Computed values

PET-MAD-S 1.6 (machine-learned potential) predicts that a (100)-oriented orthorhombic tin surface in Imma, #74 (14.4 Å film) has a surface energy γ of 0.39 J/m². Experimentally, Sn (phase not stated) has a mean surface energy of 0.685 J/m² (at high temperature, zero creep). SevenNet-l3i5 (machine-learned potential) predicts that the (100) surface of KNa2AsO4 in I-42m (8.6 Å film) has a surface energy γ of 0.53 J/m². PET-OMat-S (machine-learned potential) predicts that a (100)-oriented monoclinic In$_{2}$Ga$_{3}$As$_{5}$ surface in C2, #5 (9.2 Å film) has a surface energy γ of 0.67 J/m². r2SCAN gives the (110) surface of TiNbCN in P4/mmm (4.3 Å film) (remark: doubtful: it includes the strain energy of another functional's geometry) a surface energy γ of 1.46 J/m². r2SCAN predicts that a (110)-oriented chalcopyrite CuTlSe$_{2}$ surface (8.3 Å film) has a surface energy γ of 0.34 J/m². PET-MAD-S 1.6 (machine-learned potential) predicts that a (110)-oriented tetragonal Nb$_{4}$TiN$_{5}$ surface in I4/mmm, #139 (6.6 Å film) has a surface energy γ of 1.22 J/m². r2SCAN predicts that a (010)-oriented orthorhombic Al$_{2}$InGaTe$_{3}$Se surface in Immm, #71 (8.8 Å film) has a surface energy γ of 0.28 J/m². r2SCAN gives a (001)-oriented monoclinic PdNiSi$_{2}$ surface in P2$_{1}$, #4 (4.6 Å film) (remark: doubtful: it includes the strain energy of another functional's geometry) a surface energy γ of 0.69 J/m². PBE predicts that the (100) surface of AlSb in I-4m2 (10.9 Å film) has a surface energy γ of 0.37 J/m². SevenNet-0 (machine-learned potential) predicts that a (100)-oriented tetragonal GaAl$_{4}$P$_{5}$ surface in I$\bar{4}$, #82 (4.4 Å film) has a surface energy γ of 1.00 J/m². PBEsol predicts that a (010)-oriented polar orthorhombic zirconia surface (15.2 Å film) has a surface energy γ of 1.79 J/m². Experiment gives ZrO2 (monoclinic, P21/c) a mean surface energy of 2.9 J/m² (surface enthalpy, hydrated surface, averaged over facets, calorimetry on nanoparticles). PBEsol gives a (010)-oriented monoclinic Cs$_{2}$KRbS$_{6}$ surface in Cm, #8 (11.4 Å film) a surface energy γ of 0.24 J/m². r²SCAN+rVV10 predicts that a (100)-oriented tetragonal Ba122 surface (11.7 Å film) (remark: doubtful) has a surface energy γ of 1.61 J/m². PET-OMat-S (machine-learned potential) predicts that a (110)-oriented cubic TaWMo$_{2}$ surface in Fm$\bar{3}$m, #225 (9.0 Å film) has a surface energy γ of 2.87 J/m². PBEsol predicts that a (010)-oriented monoclinic Ga$_{2}$AsN surface in Cm, #8 (16.0 Å film) has a surface energy γ of 0.65 J/m². PBE gives a (110)-oriented tetragonal HfZr$_{2}$N$_{3}$ surface in I4/mmm, #139 (4.6 Å film) a surface energy γ of 1.43 J/m². PBEsol predicts that the (100) surface of Co2NiSi6 in I4/mmm (3.8 Å film) has a surface energy γ of 1.81 J/m². PW91 predicts that a (0001)-oriented trigonal Ni$_{2}$In$_{3}$ surface in P$\bar{3}$m1, #164 (15.8 Å film) (remark: doubtful: it includes the strain energy of another functional's geometry) has a surface energy γ of 0.96 J/m². AM05 gives a (0001)-oriented β-silicon nitride surface (7.3 Å film) (remark: doubtful: it includes the strain energy of another functional's geometry) a surface energy γ of 2.93 J/m². Experiment gives Si3N4 (phase not stated) a mean surface energy of 1.8 J/m² (powder, clean, not oxidised). r2SCAN predicts that a (100)-oriented orthorhombic Sr$_{4}$PdPb surface in Pmn2$_{1}$, #31 (8.0 Å film) (remark: doubtful: it includes the strain energy of another functional's geometry) has a surface energy γ of 0.45 J/m². r²SCAN+D3(BJ)-ATM predicts that a (11$\bar{2}$0)-oriented trigonal Cu$_{2}$GaAlO$_{4}$ surface in P$\bar{3}$m1, #164 (4.4 Å film) has a surface energy γ of 1.58 J/m². revPBE predicts that a (110)-oriented tetragonal FeCoO$_{2}$ surface in P4/mmm, #123 (6.3 Å film) (remark: not the ground state; doubtful: it includes the strain energy of another functional's geometry) has a surface energy γ of 0.47 J/m². PBE gives a (001)-oriented monoclinic Hg$_{2}$P$_{3}$Cl surface in C2/c, #15 (11.2 Å film) (remark: doubtful: it includes the strain energy of another functional's geometry) a surface energy γ of 0.55 J/m². MACE-MPA-0 (machine-learned potential) gives a (110)-oriented tetragonal chromium niobate surface in I4$_{1}$md, #109 (7.0 Å film) a surface energy γ of 1.09 J/m². PBEsol gives a (10$\bar{1}$0)-oriented wurtzite indium phosphide surface (7.3 Å film) (remark: doubtful: it includes the strain energy of another functional's geometry) a surface energy γ of 0.61 J/m². Experiment gives InP (F-43m) a surface energy of 0.86 J/m² (single crystal, (110) face, indentation bend fracture). non-SCC DFTB+LJ (tight binding) gives a (10$\bar{1}$0)-oriented w-boron nitride surface (4.4 Å film) a surface energy γ of -1.21 J/m². PBEsol predicts that a (100)-oriented MnP-type platinum silicide surface (11.2 Å film) has a surface energy γ of 1.75 J/m². PBE gives a (100)-oriented tetragonal MoGeSi surface in I4mm, #107 (4.9 Å film) a surface energy γ of 2.10 J/m². r²SCAN+D4 gives the (10-10) surface of Al5GaN6 in P31m (14.1 Å film) (remark: doubtful: it includes the strain energy of another functional's geometry) a surface energy γ of 2.73 J/m². PET-OMat-S (machine-learned potential) gives a (001) slab of osbornite (titanium nitride) (18.8 Å film) a surface energy γ of 1.10 J/m². PBE+D3(BJ) predicts that a (11$\bar{2}$0)-oriented trigonal Li$_{2}$AlGa$_{2}$As surface in P3m1, #156 (8.5 Å film) (remark: doubtful: it includes the strain energy of another functional's geometry) has a surface energy γ of 0.90 J/m². PW91 predicts that the (110) surface of Nb2RhGa in Pmmm (11.6 Å film) (remark: doubtful: it includes the strain energy of another functional's geometry) has a surface energy γ of 1.63 J/m².